Relaxed structures from a DFT study of these cases:
- (tert-butylimido)tris(dimethylamido)tantalum adsorbed on a full inhibitor layer of aniline (bound by aniline → C6H6N* + ½ H2; 5.4 per nm²) on bare Cu(111)
- the reaction [C6H6N]* + Ta(NtBu)(NMe2)3 → NMe2* + [C6H6N]Ta(NtBu)(NMe2)2 (Ta(NtBu)(NMe2)3 = (tert-butylimido)tris(dimethylamido)tantalum) at a full inhibitor layer of aniline (bound by aniline → C6H6N* + ½ H2; 5.4 per nm²) on bare Cu(111)
- the reaction Ta(NtBu)(NMe2)3 → C10H26N4Ta* + H* (by C-H scission; Ta(NtBu)(NMe2)3 = (tert-butylimido)tris(dimethylamido)tantalum) at a full inhibitor layer of aniline (bound by aniline → C6H6N* + ½ H2; 5.4 per nm²) on bare Cu(111)
- (tert-butylimido)tris(dimethylamido)tantalum adsorbed on a full inhibitor layer of aniline (bound by aniline → C6H6N* + ½ H2; 5.4 per nm²), less one molecule per cell, on bare Cu(111)
- the reaction Ta(NtBu)(NMe2)3 → C10H26N4Ta* + H* (by C-H scission; Ta(NtBu)(NMe2)3 = (tert-butylimido)tris(dimethylamido)tantalum) at a full inhibitor layer of aniline (bound by aniline → C6H6N* + ½ H2; 5.4 per nm²), less one molecule per cell, on bare Cu(111)
- the reaction Ta(NtBu)(NMe2)3 → Ta(NtBu)(NMe2)2* + NMe2* (Ta(NtBu)(NMe2)3 = (tert-butylimido)tris(dimethylamido)tantalum) at a full inhibitor layer of aniline (bound by aniline → C6H6N* + ½ H2; 5.4 per nm²), less one molecule per cell, on bare Cu(111)
- the reaction [C6H6N]* + Ta(NtBu)(NMe2)3 → NMe2* + [C6H6N]Ta(NtBu)(NMe2)2 (Ta(NtBu)(NMe2)3 = (tert-butylimido)tris(dimethylamido)tantalum) at a full inhibitor layer of aniline (bound by aniline → C6H6N* + ½ H2; 5.4 per nm²), less one molecule per cell, on bare Cu(111)

They can include metastable forms and reference structures, such as a clean host or a free molecule. Learned potentials proposed many of the starting structures, and made any amorphous part.

A slab (C58Cu108H75N12Ta), relaxed in r2SCAN+rVV10 with the first 54 atoms held:
254
Lattice="13.0813 0 0 -6.5407 11.3288 0 0 0 32.5" pbc="T T F"
Cu 2.907 0 6
Cu 7.267 0 6
Cu 11.628 0 6
Cu 0.727 1.259 6
Cu 5.087 1.259 6
Cu 9.448 1.259 6
Cu -1.454 2.518 6
Cu 2.907 2.518 6
Cu 7.267 2.518 6
Cu 0.727 3.776 6
Cu 5.087 3.776 6
Cu 9.448 3.776 6
Cu -1.454 5.035 6
Cu 2.907 5.035 6
Cu 7.267 5.035 6
Cu -3.634 6.294 6
Cu 0.727 6.294 6
Cu 5.087 6.294 6
Cu -1.454 7.553 6
Cu 2.907 7.553 6
Cu 7.267 7.553 6
Cu -3.634 8.811 6
Cu 0.727 8.811 6
Cu 5.087 8.811 6
Cu -5.814 10.07 6
Cu -1.453 10.07 6
Cu 2.907 10.07 6
Cu 1.454 0 8.056
Cu 5.814 0 8.056
Cu 10.174 0 8.056
Cu -0.727 1.259 8.056
Cu 3.634 1.259 8.056
Cu 7.994 1.259 8.056
Cu 1.454 2.518 8.056
Cu 5.814 2.518 8.056
Cu 10.174 2.518 8.056
Cu -0.727 3.776 8.056
Cu 3.634 3.776 8.056
Cu 7.994 3.776 8.056
Cu -2.907 5.035 8.056
Cu 1.454 5.035 8.056
Cu 5.814 5.035 8.056
Cu -0.727 6.294 8.056
Cu 3.634 6.294 8.056
Cu 7.994 6.294 8.056
Cu -2.907 7.553 8.056
Cu 1.454 7.553 8.056
Cu 5.814 7.553 8.056
Cu -5.087 8.811 8.056
Cu -0.727 8.811 8.056
Cu 3.634 8.811 8.056
Cu -2.907 10.07 8.056
Cu 1.454 10.07 8.056
Cu 5.814 10.07 8.056
Cu 8.681 0.005 10.065
Cu 6.528 1.212 10.09
Cu 2.171 1.282 10.139
Cu 10.898 1.258 10.099
Cu 4.347 2.502 10.083
Cu 8.716 2.524 10.085
Cu 10.894 3.747 10.09
Cu 2.181 3.782 10.107
Cu 6.491 3.751 10.092
Cu 0.015 5.047 10.077
Cu 4.326 5.009 10.132
Cu 8.746 4.999 10.132
Cu -2.226 6.28 10.095
Cu 2.191 6.321 10.122
Cu 6.561 6.275 10.088
Cu 0.024 7.548 10.133
Cu 4.368 7.543 10.078
Cu -2.194 8.793 10.072
Cu 2.171 8.802 10.08
Cu -0.04 10.046 10.133
Cu 4.386 10.041 10.065
Cu -4.353 10.056 10.116
Cu -6.519 11.32 10.098
Cu -2.23 11.307 10.128
Cu -0.023 2.475 10.158
Cu 8.72 7.545 10.157
Cu 6.539 8.747 10.167
Cu -1.435 5.04 12.023
Cu -1.445 7.501 12.04
Cu 2.917 10.161 11.977
Cu 11.631 0.007 12.063
Cu 5.085 1.217 12.063
Cu 9.416 1.226 12.085
Cu 7.255 2.447 12.064
Cu 0.713 3.763 12.069
Cu 7.256 4.927 12.052
Cu 5.121 6.251 12.053
Cu 3.026 7.665 12.132
Cu 7.262 10.014 12.078
Cu 2.823 0.077 12.204
Cu -1.454 2.532 12.239
Cu 2.954 2.608 12.16
Cu 5.113 3.744 12.23
Cu 9.43 3.665 12.236
Cu 2.844 5.168 12.18
Cu 9.435 6.213 12.249
Cu 0.701 6.303 12.238
Cu -3.616 8.789 12.178
Cu 0.79 8.802 12.182
Cu 5.154 8.819 12.23
Cu -1.555 10.032 12.154
Cu 0.677 11.309 12.239
Cu 0.689 1.241 12.281
Cu 7.276 7.435 12.298
N 3.941 3.324 13.801
N 1.881 5.994 13.825
N 3.898 8.607 13.773
N -2.617 9.365 13.842
N 0.543 10.06 13.768
N 1.819 0.765 13.884
N 10.766 3.296 13.86
H 7.269 4.234 13.936
N 8.365 6.746 13.897
H -1.478 6.877 13.996
H 3.41 9.483 13.969
H -0.367 9.636 13.96
H 3.492 4.201 14.064
H -2.336 4.3 14.053
H 2.32 6.885 14.056
H 7.117 9.687 14.112
H 5.094 0.875 14.204
H 2.277 1.628 14.173
H 0.714 3.584 14.244
H -3.059 10.22 14.176
H -4.311 7.607 14.259
H 11.607 0.771 14.371
H 5.157 6.27 14.35
H 8.343 0.967 14.558
C 7.588 4.631 14.907
C 4.323 2.73 15.015
C 8.137 5.915 15.006
C -1.68 7.366 14.956
C 4.289 8.129 15.033
C -2.259 8.64 14.995
C 1.525 0.062 15.061
C 4.906 1.464 15.107
C 10.9 2.673 15.11
C 0.964 4.145 15.15
C 1.547 5.41 15.054
C -5.631 10.135 15.056
C 1.065 10.337 15.05
C 4.911 6.892 15.214
C 8.202 0.233 15.35
C 11.374 1.363 15.258
H 6.989 2.832 15.887
H 0.393 8.468 15.865
C 7.411 3.819 16.015
H -0.913 5.698 16.05
H 3.559 9.88 16.04
C -1.358 6.681 16.118
C 0.842 9.426 16.092
C 4.089 3.433 16.205
H 3.622 4.407 16.157
H 10.254 4.416 16.181
C 1.83 6.097 16.246
H 2.277 7.082 16.198
H 6.788 8.448 16.182
C 4.016 8.907 16.168
C 7.246 9.426 16.228
C 1.892 0.596 16.309
C 5.257 0.938 16.343
H 2.378 1.563 16.347
C 10.635 3.407 16.276
C 8.483 6.353 16.294
C -2.504 9.191 16.261
H -2.962 10.168 16.325
H 0.251 2.602 16.434
C 0.694 3.584 16.387
H -4.173 7.34 16.416
H -0.837 11.285 16.398
C 11.607 0.833 16.517
C 5.213 6.442 16.491
H 5.692 5.482 16.61
H 5.458 11.158 16.603
C 8.498 0.562 16.664
H 8.905 1.539 16.878
C 7.758 4.273 17.284
C 4.46 2.915 17.432
C 8.295 5.548 17.408
C -1.607 7.245 17.364
C 4.303 8.443 17.439
C -2.19 8.505 17.425
C 1.151 9.756 17.4
C 5.049 1.66 17.511
C 10.871 2.873 17.533
C 1.556 5.531 17.481
C -5.46 9.966 17.454
C -4.88 11.228 17.485
C 0.988 4.266 17.563
C 4.9 7.201 17.613
C 11.368 1.582 17.665
C 1.702 10.999 17.698
H 7.616 3.633 18.147
H 0.955 9.034 18.186
H 4.286 3.506 18.325
H -1.359 6.693 18.264
H 4.054 9.067 18.291
H 1.966 0.334 18.432
H 10.666 3.48 18.409
H 8.593 5.926 18.38
H 1.796 6.091 18.379
H -2.432 8.961 18.38
H 7.478 9.41 18.37
H 5.356 1.245 18.462
H 0.77 3.809 18.52
H 11.564 1.155 18.642
H 5.129 6.824 18.604
H 1.929 11.275 18.722
H 7.336 7.585 19.47
H -1.037 10.279 19.47
H 2.795 2.159 19.693
H 5.773 9.485 19.711
H 0.343 1.641 19.999
H 4.593 0.274 20.224
H -1.38 7.959 20.397
C -1.44 10.66 20.419
C 7.619 7.715 20.524
H 2.61 3.669 20.597
H 8.668 7.413 20.612
C 2.816 2.599 20.692
C 6.063 9.528 20.769
H 0.136 3.161 20.891
C 0.384 2.1 20.989
N 7.43 9.085 20.961
N -2.366 9.724 21.024
H 3.82 2.473 21.105
H 7.012 7.011 21.114
H 5.949 10.556 21.112
H -0.583 10.856 21.082
C -1.725 8.456 21.315
H 5.358 8.896 21.33
H -0.369 1.628 21.624
C 1.781 1.919 21.596
N 2.083 0.52 21.695
H -2.41 7.768 21.821
Ta -4.159 10.101 21.82
H -0.853 8.587 21.971
H 1.588 3.616 22.944
C 1.823 2.55 22.993
H 8.638 7.6 23.232
H 2.817 2.434 23.428
H 1.099 2.062 23.649
N -4.121 9.619 23.753
C -4.306 8.228 24.119
H 2.689 0.175 24.611
H -3.444 7.834 24.676
H 7.883 8.095 24.747
C -3.976 10.467 24.916
H -3.102 10.174 25.516
H -4.857 10.399 25.57

A slab (C58Cu108H75N12Ta), relaxed in r2SCAN+rVV10 with the first 54 atoms held:
254
Lattice="13.0813 0 0 -6.5407 11.3288 0 0 0 32.5" pbc="T T F"
Cu 2.907 0 6
Cu 7.267 0 6
Cu 11.628 0 6
Cu 0.727 1.259 6
Cu 5.087 1.259 6
Cu 9.448 1.259 6
Cu -1.454 2.518 6
Cu 2.907 2.518 6
Cu 7.267 2.518 6
Cu 0.727 3.776 6
Cu 5.087 3.776 6
Cu 9.448 3.776 6
Cu -1.454 5.035 6
Cu 2.907 5.035 6
Cu 7.267 5.035 6
Cu -3.634 6.294 6
Cu 0.727 6.294 6
Cu 5.087 6.294 6
Cu -1.454 7.553 6
Cu 2.907 7.553 6
Cu 7.267 7.553 6
Cu -3.634 8.811 6
Cu 0.727 8.811 6
Cu 5.087 8.811 6
Cu -5.814 10.07 6
Cu -1.453 10.07 6
Cu 2.907 10.07 6
Cu 1.454 0 8.056
Cu 5.814 0 8.056
Cu 10.174 0 8.056
Cu -0.727 1.259 8.056
Cu 3.634 1.259 8.056
Cu 7.994 1.259 8.056
Cu 1.454 2.518 8.056
Cu 5.814 2.518 8.056
Cu 10.174 2.518 8.056
Cu -0.727 3.776 8.056
Cu 3.634 3.776 8.056
Cu 7.994 3.776 8.056
Cu -2.907 5.035 8.056
Cu 1.454 5.035 8.056
Cu 5.814 5.035 8.056
Cu -0.727 6.294 8.056
Cu 3.634 6.294 8.056
Cu 7.994 6.294 8.056
Cu -2.907 7.553 8.056
Cu 1.454 7.553 8.056
Cu 5.814 7.553 8.056
Cu -5.087 8.811 8.056
Cu -0.727 8.811 8.056
Cu 3.634 8.811 8.056
Cu -2.907 10.07 8.056
Cu 1.454 10.07 8.056
Cu 5.814 10.07 8.056
Cu 8.681 0.002 10.059
Cu 6.529 1.209 10.084
Cu 2.17 1.279 10.134
Cu 10.897 1.253 10.094
Cu 4.346 2.5 10.076
Cu 8.716 2.521 10.083
Cu 6.49 3.748 10.088
Cu 10.893 3.743 10.087
Cu 2.181 3.779 10.101
Cu 0.014 5.044 10.072
Cu 4.324 5.005 10.125
Cu 8.745 4.993 10.128
Cu -2.228 6.276 10.089
Cu 2.19 6.318 10.116
Cu 6.561 6.271 10.083
Cu 0.023 7.545 10.127
Cu 4.367 7.54 10.074
Cu -2.195 8.789 10.065
Cu 2.169 8.799 10.077
Cu -0.041 10.043 10.127
Cu 4.385 10.038 10.061
Cu -4.354 10.052 10.11
Cu -6.521 11.317 10.093
Cu -2.231 11.304 10.119
Cu -0.025 2.47 10.151
Cu 8.719 7.541 10.151
Cu 6.537 8.742 10.161
Cu 5.083 1.215 12.048
Cu 7.255 4.923 12.047
Cu -1.436 5.04 12.016
Cu 5.121 6.25 12.04
Cu -1.446 7.499 12.03
Cu 2.917 10.159 11.973
Cu 11.63 0.006 12.059
Cu 9.414 1.223 12.076
Cu 7.254 2.445 12.058
Cu 0.711 3.76 12.055
Cu 3.025 7.665 12.125
Cu -1.558 10.03 12.141
Cu 7.26 10.011 12.066
Cu 2.819 0.076 12.195
Cu -1.455 2.53 12.231
Cu 2.954 2.607 12.152
Cu 5.111 3.742 12.222
Cu 9.431 3.661 12.24
Cu 2.841 5.168 12.172
Cu 9.433 6.211 12.241
Cu 0.7 6.303 12.23
Cu -3.618 8.787 12.17
Cu 0.786 8.802 12.18
Cu 5.152 8.818 12.227
Cu 0.675 11.307 12.23
Cu 0.688 1.239 12.272
Cu 7.275 7.433 12.291
N 3.941 3.329 13.795
N 1.879 5.998 13.817
N 3.895 8.608 13.769
N -2.619 9.368 13.833
N 0.536 10.064 13.765
N 1.815 0.764 13.875
N 10.765 3.309 13.851
H 7.265 4.237 13.94
N 8.365 6.748 13.891
H -2.316 4.312 14.044
H -1.479 6.881 13.999
H 2.322 6.887 14.045
H 3.403 9.483 13.963
H -0.375 9.646 13.959
H 3.489 4.205 14.055
H 7.117 9.682 14.121
H 5.109 0.887 14.207
H 2.273 1.627 14.161
H 0.706 3.591 14.246
H -4.306 7.607 14.25
H -3.061 10.225 14.163
H 11.609 0.784 14.369
H 5.152 6.271 14.357
H 8.335 0.975 14.545
C 7.584 4.638 14.909
C 4.322 2.739 15.011
C 1.544 5.419 15.048
C 8.136 5.92 15.002
C -1.68 7.374 14.956
C 4.289 8.136 15.031
C -2.26 8.648 14.988
C 1.061 10.345 15.044
C 1.521 0.066 15.056
C 4.911 1.475 15.107
C 10.896 2.685 15.103
C 0.957 4.156 15.149
C -5.633 10.138 15.06
C 4.91 6.9 15.217
C 8.196 0.244 15.339
C 11.373 1.377 15.253
H 6.979 2.845 15.897
H 0.393 8.479 15.868
C 7.404 3.832 16.021
H 3.561 9.893 16.029
H 3.615 4.418 16.146
H -0.912 5.712 16.059
C -1.357 6.696 16.121
C 0.841 9.438 16.09
C 4.083 3.445 16.199
H 10.246 4.429 16.169
C 1.829 6.111 16.237
H 2.277 7.094 16.184
H 6.789 8.46 16.201
C 4.018 8.921 16.162
C 7.246 9.439 16.239
C 1.889 0.611 16.299
C 5.255 0.952 16.346
H 2.372 1.579 16.329
C 10.628 3.421 16.267
C 8.485 6.363 16.288
C -2.502 9.207 16.252
H -2.96 10.185 16.31
H 0.243 2.619 16.44
C 0.688 3.6 16.388
H -4.168 7.349 16.405
H -0.833 11.302 16.405
C 11.602 0.848 16.514
C 5.212 6.455 16.496
H 5.688 5.495 16.619
H 5.455 11.174 16.602
C 8.497 0.577 16.651
H 8.902 1.555 16.861
C 7.755 4.289 17.287
C 4.446 2.929 17.429
C 8.297 5.563 17.406
C -1.605 7.267 17.365
C -2.186 8.529 17.419
C 4.306 8.463 17.435
C 1.153 9.772 17.396
C 5.039 1.675 17.513
C 10.862 2.889 17.525
C 1.555 5.55 17.474
C -5.457 9.988 17.461
C -4.878 11.251 17.48
C 0.986 4.286 17.561
C 4.901 7.22 17.614
C 11.36 1.598 17.661
C 1.703 11.017 17.689
H 7.612 3.654 18.153
H 0.961 9.052 18.184
H 4.266 3.521 18.32
H -1.353 6.722 18.267
H 4.059 9.092 18.283
H 1.97 0.365 18.423
H 10.653 3.497 18.4
H 8.6 5.943 18.375
H 1.798 6.113 18.37
H -2.425 8.992 18.372
H 7.482 9.44 18.382
H 5.34 1.262 18.466
H 0.768 3.832 18.52
H 11.553 1.174 18.639
H 5.131 6.849 18.607
H 1.934 11.296 18.711
H 7.379 7.58 19.47
H -1.047 10.335 19.477
H 5.771 9.427 19.75
H 2.849 2.173 19.759
H 0.393 1.596 19.927
H 4.606 0.318 20.28
H -1.382 7.991 20.375
C -1.432 10.696 20.441
C 7.66 7.703 20.526
H 2.57 3.68 20.645
H 8.712 7.413 20.611
C 2.8 2.616 20.756
H 0.099 3.11 20.804
C 6.077 9.485 20.803
C 0.368 2.056 20.917
N 7.454 9.065 20.976
N -2.354 9.752 21.038
H 7.063 6.984 21.108
H 5.95 10.513 21.137
H -0.562 10.868 21.094
H 3.781 2.52 21.227
C -1.713 8.478 21.304
H 5.392 8.846 21.38
H -0.407 1.565 21.509
C 1.733 1.91 21.6
N 2.065 0.519 21.714
H -2.393 7.785 21.811
Ta -4.151 10.104 21.837
H -0.831 8.598 21.95
H 1.417 3.597 22.936
C 1.68 2.538 22.998
H -4.326 7.601 23.258
H 2.651 2.45 23.488
H 0.935 2.028 23.612
N -4.113 9.637 23.774
C -4.22 8.239 24.143
H 2.567 0.209 24.629
H -3.336 7.893 24.698
H 7.979 8.056 24.774
C -4.032 10.495 24.936
H -3.147 10.262 25.544
H -4.913 10.373 25.584

A slab (C58Cu108H75N12Ta), relaxed in r2SCAN+rVV10 with the first 54 atoms held:
254
Lattice="13.0813 0 0 -6.5407 11.3288 0 0 0 32.5" pbc="T T F"
Cu 2.907 0 6
Cu 7.267 0 6
Cu 11.628 0 6
Cu 0.727 1.259 6
Cu 5.087 1.259 6
Cu 9.448 1.259 6
Cu -1.454 2.518 6
Cu 2.907 2.518 6
Cu 7.267 2.518 6
Cu 0.727 3.776 6
Cu 5.087 3.776 6
Cu 9.448 3.776 6
Cu -1.454 5.035 6
Cu 2.907 5.035 6
Cu 7.267 5.035 6
Cu -3.634 6.294 6
Cu 0.727 6.294 6
Cu 5.087 6.294 6
Cu -1.454 7.553 6
Cu 2.907 7.553 6
Cu 7.267 7.553 6
Cu -3.634 8.811 6
Cu 0.727 8.811 6
Cu 5.087 8.811 6
Cu -5.814 10.07 6
Cu -1.453 10.07 6
Cu 2.907 10.07 6
Cu 1.454 0 8.056
Cu 5.814 0 8.056
Cu 10.174 0 8.056
Cu -0.727 1.259 8.056
Cu 3.634 1.259 8.056
Cu 7.994 1.259 8.056
Cu 1.454 2.518 8.056
Cu 5.814 2.518 8.056
Cu 10.174 2.518 8.056
Cu -0.727 3.776 8.056
Cu 3.634 3.776 8.056
Cu 7.994 3.776 8.056
Cu -2.907 5.035 8.056
Cu 1.454 5.035 8.056
Cu 5.814 5.035 8.056
Cu -0.727 6.294 8.056
Cu 3.634 6.294 8.056
Cu 7.994 6.294 8.056
Cu -2.907 7.553 8.056
Cu 1.454 7.553 8.056
Cu 5.814 7.553 8.056
Cu -5.087 8.811 8.056
Cu -0.727 8.811 8.056
Cu 3.634 8.811 8.056
Cu -2.907 10.07 8.056
Cu 1.454 10.07 8.056
Cu 5.814 10.07 8.056
Cu 6.537 1.213 10.087
Cu 2.176 1.276 10.132
Cu 10.905 1.264 10.082
Cu -0.009 2.485 10.126
Cu 4.349 2.504 10.084
Cu 8.733 2.534 10.09
Cu 6.501 3.745 10.094
Cu -2.168 3.78 10.107
Cu 2.165 3.768 10.073
Cu 4.362 5.007 10.077
Cu 8.752 5.003 10.129
Cu -2.215 6.245 10.148
Cu 2.165 6.324 10.114
Cu 6.564 6.276 10.086
Cu 0.015 7.534 10.136
Cu 4.348 7.538 10.102
Cu -2.19 8.778 10.078
Cu 2.175 8.791 10.085
Cu -0.043 10.046 10.124
Cu 4.386 10.037 10.06
Cu -4.357 10.052 10.109
Cu -6.519 11.324 10.091
Cu -2.228 11.3 10.123
Cu 2.143 11.327 10.062
Cu -0.026 5.061 10.16
Cu 8.725 7.539 10.151
Cu 6.527 8.739 10.17
Cu 2.899 5.102 12.01
Cu 5.12 6.234 12.047
Cu -1.434 7.475 12.035
Cu 2.917 10.136 11.974
Cu 5.085 11.324 12.048
Cu 5.092 1.222 12.053
Cu 9.422 1.218 12.066
Cu 7.271 2.45 12.067
Cu -1.425 2.52 12.134
Cu 0.756 3.762 12.059
Cu 7.266 4.925 12.052
Cu 0.782 8.812 12.141
Cu 7.244 10.013 12.067
Cu 2.815 0.088 12.189
Cu 2.966 2.602 12.157
Cu 5.12 3.742 12.239
Cu 9.458 3.687 12.233
Cu 9.395 6.247 12.227
Cu 3.003 7.575 12.223
Cu -3.624 8.802 12.158
Cu 5.118 8.806 12.248
Cu -1.552 10.038 12.159
Cu 0.674 11.304 12.229
Cu 0.692 1.245 12.265
Cu 0.775 6.286 12.278
Cu 7.246 7.449 12.296
N 10.929 3.494 13.661
H -1.931 4.486 13.728
N 3.9 3.38 13.821
N 3.83 8.614 13.802
N -2.68 9.444 13.822
N 0.55 10.068 13.788
N 1.798 0.809 13.898
N 8.351 6.815 13.905
H 7.244 4.319 13.999
H -1.653 6.928 13.977
H 3.353 9.505 13.962
H -0.307 9.551 13.981
H 3.433 4.253 14.063
N 1.31 6.487 14.146
H 7.022 9.779 14.12
H -3.111 10.309 14.142
H 2.267 1.668 14.176
H -4.329 7.687 14.241
H 5.111 0.968 14.257
H 11.693 1.001 14.334
H 0.502 3.972 14.255
H 1.656 7.42 14.361
H 8.331 1.022 14.463
H 5.01 6.273 14.457
C 10.962 2.935 14.946
C -1.763 7.453 14.933
C 4.292 2.816 15.039
C 7.553 4.738 14.963
C 8.108 6.023 15.031
C -2.302 8.744 14.97
C 1.492 0.116 15.069
C 4.211 8.181 15.075
C -5.707 10.209 15.064
C 1.044 10.421 15.052
C 4.9 1.56 15.151
C 11.41 1.625 15.182
C 0.847 4.381 15.208
C 1.316 5.725 15.242
C 8.19 0.329 15.291
C 4.805 6.935 15.3
H 10.188 4.688 15.912
H 6.947 2.967 15.984
H -0.983 5.805 16.037
H 0.345 8.614 15.978
H 3.556 9.997 16.022
C 10.61 3.704 16.062
C 7.37 3.957 16.091
C -1.391 6.803 16.095
C 0.817 9.573 16.147
C 4.054 3.53 16.224
H 3.595 4.507 16.157
H 6.671 8.536 16.177
C 3.988 9.017 16.183
C -2.477 9.33 16.235
C 7.153 9.5 16.232
C 1.894 0.62 16.321
H 0.409 2.61 16.271
C 0.774 3.623 16.337
C 8.445 6.495 16.313
H -2.914 10.316 16.29
C 5.246 1.052 16.396
H 2.436 1.556 16.364
H -4.212 7.485 16.413
H 5.714 0.082 16.459
C 11.57 1.136 16.471
C 1.76 6.224 16.508
H 11.944 0.13 16.613
C 8.498 0.722 16.584
C 5.147 6.545 16.585
H 2.172 7.224 16.557
H 8.901 1.711 16.741
H 5.62 5.587 16.733
C -1.535 7.413 17.334
C 10.775 3.217 17.351
C 7.71 4.441 17.351
C 8.243 5.722 17.446
C -2.097 8.681 17.396
C 1.141 9.966 17.434
C 4.414 3.026 17.46
C 4.311 8.61 17.466
C -5.527 10.011 17.463
C -4.887 11.244 17.491
C 5.009 1.773 17.561
C 11.273 1.933 17.572
C 1.148 4.133 17.614
C 1.708 5.449 17.634
C 4.895 7.366 17.68
C 1.71 11.214 17.666
H 7.551 3.824 18.229
H 10.401 3.826 18.167
H -1.194 6.897 18.223
H 4.238 3.633 18.343
H -2.236 9.184 18.349
H 0.936 9.29 18.258
H 4.119 9.286 18.293
H 2.026 0.32 18.426
H 1.494 3.41 18.357
H 8.507 6.142 18.413
H 7.386 9.44 18.369
H 5.304 1.363 18.521
H 11.377 1.534 18.575
H 2.12 5.83 18.562
H 8.488 0.21 18.674
Cu -0.476 4.506 18.719
H 5.182 7.046 18.675
H 0.489 1.239 19.643
H 1.918 7.596 19.636
H 2.838 2.118 19.708
H -2.651 6.623 19.917
H 9.614 4.372 19.983
H 3.718 5.825 20.189
H 10.663 3.031 20.438
N -1.45 4.923 20.358
H -0.978 6.985 20.396
C 10.451 4.085 20.629
C -1.829 6.332 20.581
C 0.405 1.551 20.691
C 1.964 7.922 20.675
H 2.694 8.733 20.741
C 2.657 2.405 20.752
H -0.653 1.794 20.859
N 1.257 2.691 20.985
H 3.26 3.284 20.975
H 0.986 8.316 20.96
C 3.741 6.227 21.203
H 4.492 7.02 21.239
H 0.646 0.693 21.334
H 2.997 1.574 21.385
Ta 0.27 4.338 21.453
N 1.395 5.704 21.501
H -2.158 6.471 21.619
C 2.362 6.766 21.601
H 10.132 4.2 21.673
H 4.044 5.43 21.886
H -1.121 2.179 22.945
C 2.412 7.271 23.048
H 3.185 8.035 23.157
N -0.492 4.169 23.289
H 1.454 7.713 23.331
C -1.066 2.917 23.749
H 2.633 6.449 23.731
H -0.009 6.073 24.012
H 10.996 3.065 24.13
C -0.43 5.136 24.367
H -0.469 2.477 24.559
H -1.432 5.335 24.772
H 0.19 4.768 25.197
